MoOI₃ on O-precovered Mo(110) (8.0 O/nm²), 1.12 nm² surface supercell | optB88-vdW//rev-vdW-DF2 (remark: the same calculation in rev-vdW-DF2 missed its lab check on clean surfaces; the layer rearranges into a higher form than its reference, and a lower one may exist; an adsorbed state may be short-lived) | change in adsorption energy from the clean surface (positive if weaker) 2.35 eV